compound  space group  functional  average distance between Rh and its 12 nearest neighbours [Å]  average distance between Ir and its 12 nearest neighbours [Å]
Ru2IrRhCo3  Pm  PBEsol  2.616  2.614